| Formula | Space group | Theory | Remark | Result |
|---|---|---|---|---|
| Hf4NiAs | I422 | r2SCAN, with independent particles | - | imaginary refractive index k of the film at 193 nm 2.03; real part of the film's complex refractive index at 193 nm 2.10; absorber thickness for OD = 3 at λ = 193 nm 52 nm |
| RbCaAs | P4/nmm | AMSET without the carriers' screening of phonons (r2SCAN's bands fitted to HSE06's, with spin-orbit coupling) | - | μ_h (AMSET, 900 K) 0.0 cm² V⁻¹ s⁻¹; AMSET power factor S²σ at optimal hole doping at 900 K 1.6 μW/(cm K²); S (AMSET, p = 10¹⁹ cm⁻³, T = 900 K) 672 μV/K; p-type zT_max at 900 K for an assumed κ_lat 0.14; hole drift mobility along the second-best axis at T = 900 K from AMSET 0.0 cm² V⁻¹ s⁻¹; inverse hole lifetime due to polar phonons in the impurity-free crystal at 900 K 1570.5 per ps |
| MgTeO4 | P21/c | hybrid DFT (HSE06) | - | calculated electronic band gap 3.35 eV |
| WO3(111) slab | P4/nmm | DFT (r2SCAN) | - | surface energy 0.64 J m⁻² |
| MgBe2Te3 | Cc | DFT (r2SCAN) | - | atomic volume 26.0 A^3/atom |
| wurtzite-stannite Cu2MgSiSe4 | - | Boltzmann equation in the hybrid HSE06 | - | proportion of lattice thermal conductivity due to interband phonon tunnelling at 300 K (Boltzmann transport, HSE06) 4.12 %; lattice thermal conductivity anisotropy ratio κ_max/κ_min at 300 K (BTE, HSE06) 1.28; smallest eigenvalue of κ_lat (HSE06, phonon BTE, T = 300 K) 2.80 W/mK; mean fractional phonon linewidth ⟨Γ/ω⟩ at T = 300 K from HSE06 2.6 %; mean phonon thermal conductivity at 300 K from Boltzmann transport with the HSE06 hybrid functional 3.27 W/mK |
| Li2MgO2 | P-3m1 | G0W0 with the Bethe-Salpeter equation (from r2SCAN) | - | calculated E_g^opt (G0W0+BSE) 7.65 eV; lowest direct exciton energy (G0W0+BSE) 7.65 eV; calculated electron–hole binding energy counted in the optical gap E_opt 0.71 eV |
| La3Pd4 | R-3 | DFT (r2SCAN) | - | defect-free London length λ_L calculated with r2SCAN, including the spin-orbit correction if any 95 nm; clean-limit coherence length (r2SCAN, with any SOC correction) 499 nm; twice the first moment of the Eliashberg function α²F(ω) 43.8 meV²; logarithmic moment ω_log of the Eliashberg spectral function at the r2SCAN level, after any spin-orbit correction 7.8 meV |
| B11 ZrAg(001) slab | - | DFT (r2SCAN) | - | work function Φ 4.21 eV |
| Li6Mg(13-41) slab | R-3 | DFT (r2SCAN) | - | work function Φ 3.02 eV |
| Hf3AlN | Cmcm | DFT (r2SCAN) | - | net magnetic moment μ 0.00 μB per atom |
| NaCaSiO3(OH) | P21 | r2SCANh | - | calculated smallest valence-to-conduction band separation at the same k-point 6.12 eV; D_calc 2.81 g/cc; energy above the convex hull of competing phases -8 meV atom⁻¹ |
| CaNiGe2 | Cmcm | DFT (r2SCAN) | - | shear elastic modulus 42 GPa; elastic modulus 109 GPa |
| Bi2TeS2 | R-3m | r2SCAN+rVV10 | - | aa component of the lattice thermal conductivity tensor at 300 K (BTE with r2SCAN force constants) 2.38 W/mK; r2SCAN lattice thermal conductivity κ_L in the b direction at 300 K from the phonon Boltzmann equation 2.38 W/mK; lattice thermal conductivity κ_L in the c direction at 300 K from the phonon BTE with the r2SCAN functional 0.73 W/mK; cutoff MFP giving half of the total lattice thermal conductivity at 300 K by the BTE with the r2SCAN meta-GGA 13.4 nm; κ_L (avg., isotopically pure, 300 K, r2SCAN-BTE) 1.84 W/mK; four-phonon contribution to the total scattering rate of heat-carrying phonons at 300 K (BTE, r2SCAN) 12.3 % |
| BaCeN2 | P63/mmc | r2SCAN+rVV10 | - | D_calc 6.96 g/cc; energy above the convex hull of competing phases -108 meV atom⁻¹; atomization energy per atom 5.39 eV atom⁻¹ |
| Ca5Ta4O15(01-12) slab | P-3c1 | DFT (r2SCAN) | perhaps lowered by a distortion | surface energy 1.02 J m⁻² |